First-principles data

| Crystal | Symmetry | System | Functional | Remark | m_e* [m₀] |
|---|---|---|---|---|---|
| C14H16Cl2N2O6 | P-1 | at 8 GPa | rVV10 | doubtful | 5.26 |
| WMoO6 | R3m | - | mTASK | - | 0.86 |
| Li2CdGeSe2Te2 | Fmm2 | - | PBEsol | doubtful | 0.14 |
| LiCdCl3 | Cmc21 | on the lattice of LiZnCl3 | r2SCAN+D3(BJ) | - | 0.49 |
| B2 CsBr | - | -1.6% biaxial strain in the (110) plane | HSE06 | - | 0.31 |
| C16H10ZnN4O2 | P-1 | at 3 GPa | HSE06+D3(BJ) | doubtful | 5.46 |
| BiBr3 | P21/c | -1% uniaxial strain along [010] | vdW-DF2 | - | 0.66 |
| Zr3GeO8 | I-42m | at 3 GPa | r²SCAN | - | 1.28 |